Calculated properties

| formula | case | method | remark | isotropic ⁷⁵As hyperfine coupling a [MHz] | axial ⁷⁵As hyperfine coupling b (A∥ = a + 2b) [MHz] |
|---|---|---|---|---|---|
| zinc blende GaAs | Be–O complex (Be_Ga–O_As), charge -1, spin 1/2, about Cs symmetry, nucleus: As with 4 Ga at 2.44 to 2.46 Å, 2.46 Å from the atom with the most spin | HSE06 | this charge is never the stable one; the isotropic part lacks core polarization; in a test radical the isotropic part was over 25% off the all-electron value | 103 | 18.4 |